Calculations on the (11-20) surface of Ca2MgO3 (P-3m1) (8.1 Å film) with TASK yield an ionization potential of 3.5 eV.
With LDA+U, we obtain for a sheet of CoBr2 (P-3m1) (4 layers) an ionization potential of 6.7 eV.
Calculations on a Mg2Cd2S3Te(11-20) slab (P3m1) (d_slab = 4.2 Å) with DFT-PBEsol yield an ionization potential of 6.0 eV.
With DFT-PBEsol, we obtain for a Ca2CdO3(001) slab (Immm) (d_slab = 15.0 Å) an ionization potential of 3.5 eV.
With DFT-PBEsol, we obtain for a (010) slab of vanadyl molybdate (VMoO5) (Cm) (d_slab = 3.7 Å) an ionization potential of 5.3 eV.
With GAM, we obtain for the (100) surface of CsCu2Cl2I (P21/m) (14.1 Å film) an ionization potential of 4.5 eV.
Calculations on a LiAuH2(11-20) slab (R-3m) (d_slab = 14.1 Å) with r2SCAN+D3(BJ)-ATM yield an ionization potential of 4.8 eV.
With DFT-r2SCAN, we obtain for a Hg2ZnSTe2(100) slab (I-4m2) (d_slab = 4.3 Å) an ionization potential of 5.3 eV.
With DFT-r2SCAN, we obtain for a (100) slab of silver selenide (Ag2Se) (Pnma) (d_slab = 10.5 Å) (remark: doubtful: the cells may differ in a second way, such as a distortion that only some of them made, so their differences needn't come from the stated change) an ionization potential of 5.6 eV.
With TASK, we obtain for a (11-20) slab of cadmium sulphide (CdS) (R3m) (d_slab = 4.1 Å) an ionization potential of 6.3 eV. In experiments on CdS (P63mc), the ionisation energy is 7.21 eV.
Calculations on a GaAlS2Se(010) slab (Cm) (d_slab = 9.3 Å) with DFT-HSE06 (remark: doubtful: the cells may differ in a second way, such as a distortion that only some of them made, so their differences needn't come from the stated change) yield an ionization potential of 6.8 eV.
With rVV10, we obtain for a nanosheet of Ca2HgBr6 (C2/m) (3-layer slab) an ionization potential of 7.2 eV.
With DFT-r2SCAN, we obtain for the (11-20) surface of BaPdO3 (P63mc) (8.5 Å film) an ionization potential of 5.2 eV.
Calculations on a LaY3S6(010) slab (P2_1/m) (d_slab = 6.0 Å) with DFT-PBEsol yield an ionization potential of 5.7 eV.
With HISS, we obtain for a Sn2STe(010) slab (Pmc2_1) (d_slab = 4.6 Å) an ionization potential of 5.8 eV.
With DFT-HSE06, we obtain for the (100) surface of Ga5PSb4 (Imm2) (8.5 Å film) an ionization potential of 5.1 eV.
Calculations on a nanosheet of SnPtO4 with DFT-PBEsol yield an ionization potential of 7.3 eV.
With AM05, we obtain for the (11-20) surface of CsMnBiCl6 (P312) (3.4 Å film) an ionization potential of 5.5 eV.
Calculations on an O′3-type Na3SbCo2O6(010) slab (d_slab = 9.1 Å) with r2SCAN+rVV10 yield an ionization potential of 3.8 eV.
Calculations on a Na4SnSe4(101) slab (P-42_1c) (d_slab = 10.8 Å) with DFT-PBEsol yield an ionization potential of 4.7 eV.
Calculations on a MgCd2Se3(110) slab (C2/m) (d_slab = 11.2 Å) with DFT-HSE06 yield an ionization potential of 5.4 eV.
Calculations on neutral antisite vanadium on the phosphorus sublattice in a sheet of vanadyl phosphate (VPO5) (supercell of 28 atoms) with DFT-PBEsol yield an ionization potential of 7.7 eV.
Calculations on an YScN2(010) slab (C2/m) (d_slab = 5.0 Å) with HSE03 yield an ionization potential of 3.0 eV.
Calculations on the (100) surface of AgCuS (Pnma) (15.9 Å film) with DFT-PBEsol yield an ionization potential of 3.6 eV.
Calculations on a SrTaF7(010) slab (P2_1/m) (d_slab = 10.8 Å) with HSE12s yield an ionization potential of 11.4 eV.
With DFT-HSE06, we obtain for a SrAuAs(11-20) slab (P-6m2) (d_slab = 8.8 Å) (remark: doubtful: this k-mesh is coarse for a metal) an ionization potential of 3.6 eV.
Calculations on a (100) slab of zirconium titanate (ZrTiO4) (P-42_1m) (d_slab = 9.4 Å) with DFT (LDA) yield an ionization potential of 7.7 eV.
Calculations on an In3Ga2PAs4(010) slab (Cm) (d_slab = 4.2 Å) with DFT-HSE06 yield an ionization potential of 5.6 eV.
Calculations on the (100) surface of alpha-V2O5 (Pmmn) (7.1 Å film) with DFT-r2SCAN yield an ionization potential of 8.0 eV.
With DFT-HSE06, we obtain for a sheet of PbI2 an ionization potential of 7.0 eV.
Calculations on the (001) surface of Pb5SSe2Te2 (Immm) (11.0 Å film) with DFT-PBEsol yield an ionization potential of 4.2 eV.
Calculations on a TiSnS2Se2(110) slab (Imm2) (d_slab = 15.3 Å) with DFT-PBEsol yield an ionization potential of 5.8 eV.